HISS run on interstitial-type O defect near the boundary of non-crystalline Al₂O₃ on non-crystalline InGaZn₄O₇, 7.0 Å into the amorphous InGaZn4O7 from interface 2, bonded to 1 In + 3 Zn at charge +2, bonded to 1 Ga + 2 In + 1 Zn at charge -2 (remark: one site in one model; the defect moves or rebonds away from this site; not converged with the cell's size; the same calculation in HSE06 missed its lab check) finished: defect level (0/-2) above E_V of a-InGaZn₄O₇ = 1.94 eV